compound; symmetry; method; result
hafnium zinc carbide Hf2ZnC; Cmcm, No. 63; DFT (r2SCAN); formation enthalpy -0.69 eV/atom
Bi1 Br1 Se1; Pnma, No. 62; r2SCAN+rVV10; bulk modulus 22 GPa
Eu1 O6 S2 Sr1; Pm, No. 6; DFT (r2SCAN); formation enthalpy -2.32 eV/atom
mercury cadmium oxide HgCdO2; C2/m, No. 12; r2SCAN+rVV10; "shear modulus G 23 GPa; Young's modulus 62 GPa"